Calculated properties

BaMgAg₂Al (I4̄m2) by PBEsol → basal-plane resistivity scaling figure of merit (ρ0λ) 12.04 10⁻¹⁶ Ω m², c-axis resistivity–mean free path product 26.46 10⁻¹⁶ Ω m², ν (Hill average) 0.365, polycrystalline longitudinal elastic wave velocity vl 3.515 km/s, S-wave velocity of the polycrystalline material 1.622 km/s, Debye temperature (elastic) 188.2 K